DFT results

We ran r2SCAN+U on RbCu5V3O13 (space group P-1) (temperature: 300) (remark: without scattering by spins) and found that its lattice thermal conductivity in its best direction at 300 K by the Boltzmann equation in r2SCAN+U is 2.14 W/(m K), its mean lattice thermal conductivity with one isotope of each element at 300 K by the Boltzmann equation in r2SCAN+U is 1.79 W/(m K), its lattice thermal conductivity along a at 300 K by the Boltzmann equation in r2SCAN+U is 2.13 W/(m K), its lattice thermal conductivity along b at 300 K by the Boltzmann equation in r2SCAN+U is 1.96 W/(m K) and its lattice thermal conductivity along c at 300 K by the Boltzmann equation in r2SCAN+U is 1.27 W/(m K).